- Tl2Cd3Te4 [Pnma]: r2SCAN+rVV10 net moment 0.00 μB/atom
- Zn2Ni11O13 [Immm]: r2SCAN+U net moment 0.00 μB/atom